Computed values

Nb2W2C3 [Imm2] was studied in r2SCAN meta-GGA, where its volume equals 11.9 Å^3/atom.